First-principles data

Crystal & Space group & Functional & Result \\
\hline
Ga$_2$MgTe$_2$Se$_2$ & P1, no. 1 & hybrid DFT (HSE06) & calculated bandgap 2.48 eV \\
Ni$_4$CaB & P6/mmm, no. 191 & DFT (r2SCAN) & photon-energy span of the hyperbolic band 0.00 eV; metric chroma (C*) 3; L* 80; color coordinate a* 1; CIELAB b* 2; lowest principal plasma energy 3.12 eV \\
Cd$_2$BaI$_2$Br$_4$ & I4/mmm, no. 139 & hybrid DFT (HSE06) & calculated bandgap 0.81 eV \\
Tl2AsF5 & Fmm2 & hybrid DFT (HSE06) & calculated bandgap 4.38 eV \\